We ran harmonic transition-state theory on optB88-vdW//rev-vdW-DF2 on the reaction HCOOH* → HCOO* + H* on Rh(111) precovered with 4.0 C per nm² (1.01 nm² cell) (remark: the same calculation in rev-vdW-DF2 missed its lab check on clean surfaces' barriers; any barrier to entering the layer is left out) and found that its common logarithm of the reaction probability per surface collision from the gas phase at 300 °C, layer blocking not included is -1.3.

When the gas-phase dissociation P(vinyl)2⁺ → P(vinyl) + C2H3⁺ is calculated with ωB97M-V//ωB97X-D3(BJ) (remark: not checked against measurements), the D(0 K) is 4.30 eV.

We ran r2SCAN+rVV10 on the reaction C5H13O2Si* + H2O → C5H14O3Si + H* at a full inhibitor layer of trimethoxy(propyl)silane (bound by Si(nPr)(OMe)3 + H* → SiC5H13O2* + CH4O; 2.8 per nm²) on a-SiO2 with an OH site density of 4.1 sites/nm² (simulation cell cross-section 1.45 nm²) (remark: one patch of a glass that a learned potential made; the slab has a lower form) and found that its interatomic distance across the newly formed H–O bond in the relaxed product is 0.96 angstrom.

When clean and atomically smooth fcc Al(100) surface (cell cross-section parallel to the surface: 128 Å²) is calculated with r²SCAN (remark: not checked against measurements), the k∥-conserving fraction of electron reflection is 1 and the electron interband reflection coefficient is 0.00.